Compound	Case	Functional	Remark	Result
clean Mo(110)	surface Mo atom (bonded to 10 Mo, and to O and Si of the adsorbate; 0.1 Å above the adsorbate-free surface's top heavy atom) beside intact adsorbed Si(OEt)4, areal coverage of 0.89 per square nanometer	PBEsol ΔSCF on r2SCAN+rVV10 geometries	its lab check passed, but had no case like this; partly dissociated, with a bond stretched by over 18%	core-level Mo 3d5/2 binding energy (from the Fermi level, calibrated to one measured line) 227.78 eV; core-level Mo 3d5/2 binding-energy shift (relative to the substrate's own line) -0.12 eV
(0001)-oriented β-Si3N4 with surface concentrations of 6.0 × 10¹⁴ NH2/cm² and 6.0 × 10¹⁴ NH/cm²	Mo atom (in C5MoO5; bonded to 5 C, and to N of the surface) of the adsorbed product of the step Mo(CO)6 → Mo(CO)5* + CO, areal coverage of 0.67 per square nanometer	PBEsol ΔSCF on r2SCAN+rVV10 geometries	its lab check passed, but had no case like this; its calibration, in a metal, may not carry over; the product may have lower forms; less sure for a transition metal in a compound	core-level Mo 3d5/2 binding energy (from the vacuum level of the adsorbate-free surface, calibrated to one measured line) 232.31 eV